DFT results

crystal  system  method  remark  ΔΔE_TS (covered − clean, each vs. gas phase) [eV]
bond scission Rh(CH₂CHCH₂)(CO)* → Rh(CH₂CHCH₂)* + CO* on Si-terminated MnP-structure RhSi(011) (b < a < c) bearing 15.2 Si per nm²  1.58 nm² cell  optB88-vdW//rev-vdW-DF2  the same calculation in rev-vdW-DF2 missed its lab check on clean surfaces' barriers; the surface itself rearranges; the clean surface's value is doubtful  -0.64
Al(C₂H₅)₃* → Al(C₂H₅)₂* + C₂H₅* over Al-terminated θ-phase CuAl₂(001), hfac precoverage 2.2 nm⁻²  1.83 nm² cell, hfac: hexafluoroacetylacetonate  RPBE//rev-vdW-DF2  the barrier may be too high, as the path starts above the reactants' lowest state; the surface itself rearranges; counts from the reactant's rearranged layer; the top may be too high, as its layer is in a higher form than the reactant's; the search may have missed a lower arrangement of the layer; only an estimate, as no saddle converged; it binds differently on the clean surface; the clean surface's cell may differ in width  0.64
the reaction MoCp(CO)2(NO)* → Mo(CO)2(NO)* + (Cp)* on Mo(110) precovered with 4.6 NH per nm²  1.75 nm² cell  optB88-vdW//rev-vdW-DF2  the same calculation in rev-vdW-DF2 missed its lab check on clean surfaces' barriers; the barrier may be far too high, as the path may not begin at the reactant's lowest pose; DFT didn't follow the whole path; the clean surface's value is doubtful  0.63
dissociation of adsorbed Si₂Cl₆ into 2 adsorbed SiCl₃ on the Si-terminated NiSi₂(111) surface precovered with 15.6 Si per nm²  1.15 nm² cell  rev-vdW-DF2  this method missed its lab check on clean surfaces' barriers; a lower path, on which other bonds change too, may exist; only an estimate, as no saddle converged; the clean surface's value is doubtful; further bonds break past the saddle; it binds differently on the clean surface  1.17
reaction Ir(MeCp)(cod)* → Ir(MeCp)* + cod* on Ir(111) precovered with 5.0 O per nm²  1.61 nm² cell, cod: 1,5-cyclooctadiene  rev-vdW-DF2  this method missed its lab check on clean surfaces' barriers; the barrier may be too high, as the path starts above the reactants' lowest state; DFT didn't follow the whole path; the clean surface's value is doubtful  0.38
reaction ScCp3* → Sc(cyclo[CCHCHCHCH])Cp2* + H* on Al/Sc-terminated Al3Sc(111) precovered with 3.4 C2H5 per nm²  2.03 nm² cell  RPBE//rev-vdW-DF2  the surface itself rearranges; the layer rearranges into a higher form than its reference, and a lower one may exist  1.19
the reaction CH3OH* → CH3O* + H* on Ru(10-15) precovered with 2.4 Me-amd per nm²  1.69 nm² cell, Me-amd: N,N'-dimethylacetamidinate  rev-vdW-DF2  this method missed its lab check on clean surfaces' barriers; the clean surface's cell may differ in width  0.53
the reaction Si3H8* → SiH3SiHSiH3* + H* on Si-terminated IrSi(011) (axes b < a < c) precovered with 4.4 PF3 per nm²  1.57 nm² cell  r²SCAN+rVV10//rev-vdW-DF2  the same calculation in rev-vdW-DF2 missed its lab check on clean surfaces' barriers; it binds differently on the clean surface; the clean surface's value is doubtful  1.21
SiCl₄* → SiCl₃* + Cl* on Ru/Si-terminated RuSi(110) (CsCl-type) with 12.3 F per nm² already adsorbed  0.97 nm² cell  optB88-vdW//rev-vdW-DF2  the same calculation in rev-vdW-DF2 missed its lab check on clean surfaces' barriers; the layer has a lower arrangement that the search missed; the surface itself rearranges; counts from the reactant's rearranged layer; the top may be too high, as its layer is in a higher form than the reactant's; may include a further rebuilding of the surface; only an estimate, as no saddle converged; DFT didn't follow the whole path; the clean surface's value is doubtful; it binds differently on the clean surface  2.90
the reaction SiH2Cl2* → SiH2Cl* + Cl* on Ni/Si-terminated NiSi(111) precovered with 8.6 CO per nm²  1.16 nm² cell  optB88-vdW//rev-vdW-DF2  the same calculation in rev-vdW-DF2 missed its lab check on clean surfaces' barriers; the barrier may be too high, as the path starts above the reactants' lowest state; the layer rearranges into a higher form than its reference, and a lower one may exist; the clean surface's value is doubtful; it binds differently on the clean surface  2.80
Si₂H₆* → SiH₃SiH₂* + H* on O-precovered, Si-terminated Mo₃Si(110) (17.0 O/nm²)  1.35 nm² cell  rev-vdW-DF2  this method missed its lab check on clean surfaces' barriers; the layer has a lower arrangement that the search missed; the barrier may be too high, as the path starts above the reactants' lowest state; the surface itself rearranges; counts from the reactant's rearranged layer; the top may be too high, as its layer is in a higher form than the reactant's; the search may have missed a lower arrangement of the layer; may include a further rebuilding of the surface; it binds differently on the clean surface  5.07
reaction TiF4* + Al* → TiF3* + AlF* on Al-terminated γ-TiAl(110) precovered with 17.5 Al per nm²  1.37 nm² cell  rev-vdW-DF2  this method missed its lab check on clean surfaces' barriers; the clean surface's value is doubtful; the barrier may be too low, as DFT didn't follow the whole path  1.23
the reaction Ti(N(CH3)2)4* → Ti(N(CH3)2)3* + N(CH3)2* on Si-terminated C54-TiSi2(111) precovered with 7.7 CH3 per nm²  1.82 nm² cell  rev-vdW-DF2  this method missed its lab check on clean surfaces' barriers; the barrier may be too high, as the path starts above the reactants' lowest state; the surface itself rearranges; the layer rearranges into a higher form than its reference, and a lower one may exist; the clean surface was searched harder than the layer; it binds differently on the clean surface  3.30
reaction Si2Cl6* → SiCl2SiCl3* + Cl* on Si-terminated PtSi(011) (axes b < a < c) precovered with 5.7 Cl per nm²  1.58 nm² cell  optB88-vdW//rev-vdW-DF2  the same calculation in rev-vdW-DF2 missed its lab check on clean surfaces' barriers; the surface itself rearranges; DFT didn't follow the whole path; it binds differently on the clean surface  1.82
H₂O₂* + Cl* → OOH* + HCl* over Rh(111) at an Cl precoverage of 6.0 per nm²  1.01 nm² cell  RPBE//rev-vdW-DF2  only an estimate, as no saddle converged; the clean surface's value is doubtful  0.59
SiH₂Cl₂* dissociation to SiHCl₂* + H* on the (111) face of Si-terminated CoSi₂ carrying 0.7 diisopropyl-diazabutadiene per nm²  1.49 nm² cell, iPr-dad: 1,4-diisopropyl-1,4-diazabutadiene  RPBE//rev-vdW-DF2  the saddle is mainly another motion than the bond's breaking; the clean surface's cell may differ in width; the clean surface's value is doubtful  0.11
bond scission step AlH(CH₃)₂* → Al(CH₃)₂* + H* on the Al/Ir-terminated (110) facet of IrAl at an initial coverage of 7.8 Cl* per nm²  1.02 nm² cell  r²SCAN+rVV10//rev-vdW-DF2  the same calculation in rev-vdW-DF2 missed its lab check on clean surfaces' barriers; the saddle has no imaginary mode on a rigid slab; the layer rearranges into a higher form than its reference, and a lower one may exist; the clean surface was searched harder than the layer; the saddle is mainly another motion than the bond's breaking; it binds differently on the clean surface; the clean surface's value is doubtful; the top lies below the separated reactants or products  0.78
reaction H2* → 2 H* on Al/Rh-terminated RhAl(110) precovered with 15.8 Al per nm²  1.01 nm² cell  optB88-vdW//rev-vdW-DF2  the same calculation in rev-vdW-DF2 missed its lab check on clean surfaces' barriers; the surface itself rearranges; it binds differently on the clean surface  1.21
reaction AlH3(N(CH3)3)* → AlH3* + N(CH3)3* on Al-terminated Al3Ta(110) precovered with 5.7 I per nm²  1.4 nm² cell  rev-vdW-DF2  this method missed its lab check on clean surfaces' barriers; the surface itself rearranges; the layer rearranges into a higher form than its reference, and a lower one may exist; only an estimate, as no saddle converged; it binds differently on the clean surface  0.55